Relaxed structures from a DFT study of an ordered monolayer of the aminosilane C10H17NSi (O-H* + R-SiMe2(NMe2) → O-SiMe2R* + HNMe2, R = phenyl) on Si(111), with one OH on each top Si atom

They can include metastable forms, forms that only their symmetry keeps from distorting, and reference structures, such as a clean host or a free molecule. Many lattices were held, and may come from another functional. Learned potentials proposed many of the starting structures, and made any amorphous part.

A slab (16 C, 34 H, 7 O and 44 Si atoms), relaxed in rev-vdW-DF2 with the first 21 atoms held:
101
Lattice="-9.6092 9.9862 0 -5.7655 -3.3287 0 0 0 36" pbc="T T F"
H -3.844 -2.219 1
H -9.609 1.11 1
H -5.766 1.11 1
H -1.922 1.11 1
H -11.531 4.439 1
H -7.688 4.439 1
H -9.609 7.768 1
Si -3.844 -2.219 2.495
Si -9.609 1.11 2.495
Si -5.766 1.11 2.495
Si -1.922 1.11 2.495
Si -11.531 4.438 2.495
Si -7.687 4.438 2.495
Si -9.609 7.767 2.495
Si -7.687 0 3.28
Si -3.844 0 3.28
Si 0 0 3.28
Si -9.609 3.329 3.28
Si -5.766 3.329 3.28
Si -11.531 6.657 3.28
Si -7.687 6.657 3.28
Si -7.652 -0.001 5.622
Si -3.839 -0.03 5.621
Si -5.784 3.347 5.621
Si -7.682 6.641 5.646
Si -11.5 6.669 5.646
Si -0.011 0.005 5.651
Si -9.621 3.341 5.652
Si -3.843 2.218 6.272
Si -7.701 2.218 6.407
Si -13.438 5.554 6.359
Si -5.749 -1.11 6.487
Si -1.933 -1.105 6.487
Si -5.766 5.547 6.483
Si -9.599 5.553 6.507
Si -3.841 2.196 8.567
Si -13.427 5.54 8.685
Si -7.691 2.199 8.758
Si -5.739 -1.116 8.881
Si -1.949 -1.103 8.88
Si -5.773 5.521 8.875
Si -9.596 5.552 8.91
Si -9.594 1.011 9.484
Si -5.719 1.164 9.503
Si -1.98 1.169 9.536
Si -11.562 4.436 9.597
Si -9.572 7.833 9.558
Si -7.691 4.365 9.67
Si -13.454 7.677 9.659
O -3.781 3.858 11.128
O -5.572 1.4 11.165
O -2.194 1.368 11.195
O -9.435 8.029 11.222
O -7.671 4.077 11.301
O -11.657 4.388 11.279
O -13.499 7.3 11.3
H -5.12 2.241 11.399
H -2.651 2.215 11.408
H -9.05 8.891 11.488
H -12.246 5.036 11.711
H -9.436 1.212 11.826
H -2.254 -0.289 12.617
H -5.417 -0.212 12.597
H -7.391 1.452 12.572
H -9.728 5.698 12.615
H -11.272 2.414 12.816
Si -3.89 -2.132 12.901
Si -7.638 4.464 12.925
H -6.328 -1.693 12.97
H -8.402 6.82 12.973
H -11.038 8.194 13.115
C -5.417 -1.125 13.212
C -8.835 5.847 13.241
C -2.334 -1.182 13.255
H -5.227 4.029 13.318
C -5.893 4.9 13.414
C -7.9 1.633 13.524
H -11.441 5.835 13.728
C -8.151 2.954 13.936
H -8.059 -0.475 13.983
C -13.522 6.357 14.048
H -2.371 -0.856 14.31
H -5.457 -0.823 14.272
C -8.25 0.544 14.331
C -12.351 5.614 14.289
H -9.143 5.897 14.296
H -5.874 5.201 14.474
H -0.198 -0.029 14.69
C -14.649 6.065 14.837
C -8.722 3.139 15.21
C -12.307 4.62 15.268
H -11.383 4.06 15.429
C -8.827 0.753 15.584
H -8.913 4.152 15.58
C -8.847 8.404 15.821
C -9.049 2.057 16.029
C -7.673 7.681 16.041
H -3.333 3.231 16.213
H -9.738 8.198 16.42
H -7.639 6.909 16.814
H -9.488 2.232 17.015

A slab (14 H, 7 O and 42 Si atoms), relaxed in rev-vdW-DF2 with the first 21 atoms held:
63
Lattice="-9.6092 9.9862 0 -5.7655 -3.3287 0 0 0 36" pbc="T T F"
H -3.844 -2.219 1
H -9.609 1.11 1
H -5.766 1.11 1
H -1.922 1.11 1
H -11.531 4.439 1
H -7.688 4.439 1
H -9.609 7.768 1
Si -3.844 -2.219 2.495
Si -9.609 1.11 2.495
Si -5.766 1.11 2.495
Si -1.922 1.11 2.495
Si -11.531 4.438 2.495
Si -7.687 4.438 2.495
Si -9.609 7.767 2.495
Si -7.687 0 3.28
Si -3.844 0 3.28
Si 0 0 3.28
Si -9.609 3.329 3.28
Si -5.766 3.329 3.28
Si -11.531 6.657 3.28
Si -7.687 6.657 3.28
Si -5.767 -3.323 5.631
Si -7.685 0.007 5.636
Si -3.839 -0.005 5.633
Si -9.601 3.335 5.637
Si -5.764 3.323 5.638
Si -11.518 6.652 5.636
Si -7.692 6.654 5.641
Si -5.768 -1.102 6.427
Si -7.691 2.224 6.447
Si -3.838 2.215 6.421
Si -13.454 5.555 6.408
Si -5.76 5.551 6.412
Si -11.529 8.872 6.421
Si -9.609 5.545 6.467
Si -5.769 -1.109 8.789
Si -1.926 -1.11 8.778
Si -7.686 2.227 8.817
Si -3.841 2.218 8.778
Si -9.601 5.548 8.849
Si -13.454 5.553 8.76
Si -5.755 5.551 8.765
Si -3.85 -2.223 9.56
Si -9.62 1.106 9.57
Si -5.76 1.106 9.572
Si -1.93 1.107 9.566
Si -11.556 4.43 9.568
Si -7.653 4.45 9.601
Si -9.612 7.794 9.57
O -11.719 4.289 11.248
O -13.481 7.659 11.246
O -5.747 1.012 11.258
O -9.779 1.071 11.251
O -2.017 1.104 11.252
O -7.546 4.434 11.283
O -9.669 7.899 11.256
H -3.777 -1.477 11.717
H -1.239 0.729 11.707
H -5.56 1.851 11.721
H -6.861 5.015 11.666
H -8.807 7.797 11.703
H -8.977 0.837 11.755
H -11.465 5.072 11.773
